{"formula": "BaInO6I", "sg": "No. 149", "xc": "GAM", "heat of formation [eV atom⁻¹]": -1.2}
{"formula": "Pt3Si2", "sg": "No. 63", "xc": "PBEsol", "heat of formation [eV atom⁻¹]": -0.7}
{"formula": "Ga3PSb2", "sg": "No. 156", "xc": "PBEsol", "heat of formation [eV atom⁻¹]": -0.1}
{"formula": "In2AlAsSb2", "sg": "I-4m2", "xc": "MACE-MPA-0 (machine-learned potential)", "heat of formation [eV atom⁻¹]": -0.2}